With r²SCAN+D4, we obtain for HoOCl (P4/nmm) a static dielectric constant κ of 15.
With r²SCAN, we obtain for monoclinic Ag2PbBr4 (C2/m, no. 12) a static dielectric constant κ of 19.
Calculations on orthorhombic Ra2SrCl6 (Immm, no. 71) with r²SCAN+rVV10 yield a static dielectric constant κ of 7.
With HSE06, we obtain for triclinic Na2TiWO6 (P-1, no. 2) a static dielectric constant κ of 15.
Calculations on Ca2V2O7 (C2/m) with r²SCAN yield a static dielectric constant κ of 9.
Calculations on layered perovskite Sm2Ti2O7 with r²SCAN yield a static dielectric constant κ of 32.
With r²SCAN+rVV10, we obtain for RbI2Br (Pnma) a static dielectric constant κ of 8.
Calculations on cubic RbLiGeF6 (F-43m, no. 216) with r²SCAN yield a static dielectric constant κ of 9.
Calculations on tetragonal ZnPd(CN)4 (P42/mcm, no. 132) with r²SCAN yield a static dielectric constant κ of 3.
With r²SCAN, we obtain for Na3YF6 (R3) a static dielectric constant κ of 5.
Calculations on TlAgSe (F-43m) with r²SCAN+rVV10 yield a static dielectric constant κ of 58.
With r²SCAN+rVV10, we obtain for orthorhombic KAlF4 (Cmcm, no. 63) a static dielectric constant κ of 5.
With r²SCAN+rVV10, we obtain for monoclinic PdP4S5 (Cm, no. 8) a static dielectric constant κ of 8.
Calculations on monoclinic IrReAs2Te2 (P21, no. 4) with r²SCAN+rVV10 yield a static dielectric constant κ of 32.
With r²SCAN, we obtain for orthorhombic Na2Te4O11 (Imm2, no. 44) a static dielectric constant κ of 16.
With r²SCAN, we obtain for monoclinic Mg(SCN)2 (P21/c, no. 14) a static dielectric constant κ of 7.
Calculations on orthorhombic NaAuSe (Cmcm, no. 63) with r²SCAN+rVV10 yield a static dielectric constant κ of 17.
Calculations on LiGe2N3 (Cmc21) with r²SCAN yield a static dielectric constant κ of 9.
With r²SCAN+rVV10, we obtain for orthorhombic KCu2NbSe4 (Ama2, no. 40) a static dielectric constant κ of 10.
Calculations on KHCO2 (Cmcm) with r²SCAN yield a static dielectric constant κ of 5.
With HSE06, we obtain for orthorhombic AsO2 (Pnma, no. 62) a static dielectric constant κ of 8.
With r²SCAN, we obtain for monoclinic SrRe2O8 (P21/c, no. 14) a static dielectric constant κ of 5.
With r²SCAN+rVV10, we obtain for monoclinic PbBrCl3 (P21/m, no. 11) a static dielectric constant κ of 18.
Calculations on orthorhombic Cs2PoSeS (Imm2, no. 44) with PBEsol yield a static dielectric constant κ of 22.